Simulation summary

r²SCAN+rVV10//rev-vdW-DF2 run on reaction Mo(CH2CHCH2)Cp(CO)2* + O* → Mo(cyclo[CCHCHCHCH])(CH2CHCH2)(CO)2* + OH* on Mo(321) precovered with 10.8 O per nm², 1.67 nm² cell (remark: the same calculation in rev-vdW-DF2 missed its lab check on clean surfaces' barriers; it binds differently on the clean surface; the clean surface's cell may differ in width) finished: transition-state destabilisation relative to the clean surface, both energies referenced to the gas (positive = less stable) = 4.56 eV
optB88-vdW//rev-vdW-DF2 run on the reaction Al(N(CH3)2)3* → Al(N(CH3)2)2* + N(CH3)2* on Al-terminated θ-CuAl2(001) precovered with 2.2 dmap per nm², 1.83 nm² cell, dmap: 1-dimethylamino-2-propoxide (remark: the same calculation in rev-vdW-DF2 missed its lab check on clean surfaces' barriers; the surface itself rearranges; the layer rearranges into a higher form than its reference, and a lower one may exist) finished: transition-state destabilisation relative to the clean surface, both energies referenced to the gas (positive = less stable) = 1.51 eV